Calculated properties

Crystal	Symmetry	Case	Method	Result
Sr2MnPd4Ge3	P-4m2	-	r2SCAN meta-GGA	formation energy -0.68 eV per atom
orthorhombic AlIrV6	Amm2	Ir-193 Mossbauer data	r2SCAN meta-GGA	isomer shift against Ir metal (Ir) 2.07 mm/s
orthorhombic Ga5Rh6Cr	Cmmm	-	r2SCAN meta-GGA	states at the Fermi level per eV per atom of its element (Cr 3d) 1.41; states at the Fermi level per eV per atom of its element (Rh 4d) 0.44; states at the Fermi level per eV per atom of its element (Ga 4s) 0.013; states at the Fermi level per eV per atom of its element (Ga 4p) 0.096
orthorhombic AlNi3Sc3	Cmcm	-	r2SCAN meta-GGA	colour CIELAB (L*) 76; colour CIELAB (a*) 1; colour CIELAB (b*) 0.00; colour CIELAB (C*) 1
monoclinic InSr8Ba2	C2/m	-	r2SCAN meta-GGA	volume 52.9 Å³ per atom
cubic Cd3HgF8	Pm-3m	-	HSE06 hybrid DFT	computed least direct gap 4.31 eV; computed band gap with spin-orbit coupling 4.03 eV; computed least direct gap with spin-orbit coupling 4.03 eV
SrCaF4	P4/mmm	-	r2SCAN meta-GGA	quadrupole coupling size (Ca) 0.719 MHz; highest NQR line (Ca) 0.154 MHz; field gradient Vzz (F) 1.10 ×10²¹ V/m²; field gradient's asymmetry (F) 0.99
tetragonal V3Mg2Ca3O12	I41/acd	-	r²SCAN+U	formation energy -2.99 eV per atom